First-principles data

Formula & Space group & Case & Method & Result \\
\hline
orthorhombic LaAuGaAl$_{2}$(100) slab & No. 44 & d$_{slab}$ = 4.3 Å & SCAN+rVV10 & vacuum work function 4.20 eV \\
orthorhombic Ga$_{3}$N$_{2}$P(010) slab & No. 36 & d$_{slab}$ = 8.8 Å & DFT-HSE06 & calculated electronic band gap 2.51 eV \\